ferroelectric orthorhombic ZrO2, point defect Li_Zr / HSE06 (remark: the host's gap may be too narrow) / trap level Et − Ev (+2/+1) 0.96 eV / trap depth Ec − Et (+2/+1) 4.57 eV / trap level Et − Ev (+1/-1) 1.28 eV / trap depth Ec − Et (+1/-1) 4.25 eV
wurtzite AlN (P63mc), As on Al's site, net spin 0 μB at charge +2 and 1 μB at charge +1 / HISS (remark: one charge is never the lowest (negative U); this method missed its lab check) / trap level Et − Ev (+2/+1) 4.27 eV / trap depth Ec − Et (+2/+1) 2.35 eV
α-quartz GeO2, point defect Ag_Ge / r2SCAN with HSE06 band edges (remark: less sure for a partly filled d or f shell; an unsure finite-size correction; the host's gap may be too narrow) / trap level Et − Ev (-2/-3) 4.89 eV / trap depth Ec − Et (-2/-3) 0.60 eV
cubic GaP, point defect Ag_Ga, total spin moment of 3 μB in the +1 charge state and 2 μB in the 0 charge state / HISS (remark: the spin is unsure; this method missed its lab check) / trap level Et − Ev (+1/0) 0.12 eV / trap depth Ec − Et (+1/0) 2.42 eV
InAlP2 (No. 115), point defect Pb_Al / G0W0@r2SCAN + r2SCAN relaxation energies (remark: spin-orbit coupling matters here, and is left out; not converged with the cell's size; not checked against measurements) / trap level Et − Ev (+1/0) 1.48 eV / trap level Et − Ev (0/-1) 1.87 eV
beta-Si3N4 (No. 176), Al_Si-C_Si complex, total magnetic moment 1 μB for q = 0 and 0 μB for q = -1, metastable configuration at q = -1 / r2SCAN (remark: this method missed its lab check) / trap level Et − Ev (0/-1) 1.13 eV / trap depth Ec − Et (0/-1) 3.86 eV
C-type Y2O3, point defect Co_i / r2SCAN with HSE06 band edges (remark: a lower state may be missing; less sure for a partly filled d or f shell; an unsure finite-size correction; the host's gap may be too narrow) / trap level Et − Ev (+3/+2) 1.10 eV / trap depth Ec − Et (+3/+2) 4.55 eV
Hf on Mo's site beside O on S's site in free-standing monolayer 2H-MoS2 / r2SCAN+rVV10 (remark: such values missed their lab check) / trap level Et − Ev (+1/0) -0.24 eV / trap depth Ec − Et (+1/0) 2.01 eV / vacuum-aligned ε(+1/0) -6.40 eV / trap level Et − Ev (0/-1) 0.78 eV / trap depth Ec − Et (0/-1) 0.99 eV / vacuum-aligned ε(0/-1) -5.38 eV
rutile SnO2, point defect S_O, total spin moment of 1 μB in the +5 charge state and 0 μB in the +4 charge state / r2SCAN (remark: one charge is never the lowest (negative U); the same atoms are lower as another defect; it has rearranged away from the named sites; an unsure charge correction; one charge would lose its carrier to a band; this method missed its lab check) / trap level Et − Ev (+5/+4) -0.12 eV / trap depth Ec − Et (+5/+4) 1.90 eV
rhombohedral Bi2Se3 (R-3m), interstitial Al / r2SCAN+rVV10 with HSE06 band edges + a hydrogenic model with r2SCAN's band mass (remark: a lower state may be missing; spin-orbit coupling matters here, and is left out; this method missed its lab check) / trap level Et − Ev (+3/+2) 0.80 eV / trap depth Ec − Et (+3/+2) 0.01 eV / trap level Et − Ev (+2/+1) 0.80 eV / trap depth Ec − Et (+2/+1) 0.00 eV / trap level Et − Ev (+1/0) 0.81 eV / trap depth Ec − Et (+1/0) 0.00 eV
sapphire (Al2O3), point defect Ag_Al, total spin moment of 0 μB in the +2 charge state and 1 μB in the +1 charge state / r2SCAN (remark: this method missed its lab check) / trap level Et − Ev (+2/+1) 0.32 eV / trap depth Ec − Et (+2/+1) 6.83 eV
Al2SbAs (No. 115), point defect Sn_Sb, ordered alloy / DD-RSH-CAM (remark: spin-orbit coupling matters here, and is left out; this method missed its lab check) / trap level Et − Ev (0/-1) 0.59 eV / trap depth Ec − Et (0/-1) 0.83 eV
OH on S's site in free-standing monolayer MoSSe (Janus 2H) / rev-vdW-DF2 (remark: a carrier spreads over the cell; such values missed their lab check) / trap level Et − Ev (+1/0) 1.17 eV / trap depth Ec − Et (+1/0) 0.45 eV / vacuum-aligned ε(+1/0) -4.70 eV
HfZrO4 (Pc), Ga on Hf's site next to Ta on Hf's site, an ordered alloy, in its lowest form at each charge / r2SCAN (remark: its two charges lie on unlike sites or axes; not checked against measurements) / trap level Et − Ev (-1/-2) 4.22 eV / pressure coefficient of the (-1/-2) transition level relative to the valence band maximum 37 meV/GPa / pressure coefficient of the energy separation from the (-1/-2) level up to the CBM -24 meV/GPa
zinc blende GaAs (No. 216), Si_As-V_Ga complex, total spin moment of 1 μB in the -1 charge state and 0 μB in the -2 charge state / r2SCAN (remark: one charge is never the lowest (negative U); depends on the cell's size; this method missed its lab check) / trap level Et − Ev (-1/-2) 0.32 eV / trap depth Ec − Et (-1/-2) 0.64 eV
c-Si, Sb_Si-Si_i complex, total spin moment of 1 μB in the 0 charge state and 0 μB in the -1 charge state / HISS (remark: it has rearranged away from the named sites; this method missed its lab check) / trap level Et − Ev (0/-1) 1.06 eV / trap depth Ec − Et (0/-1) 0.36 eV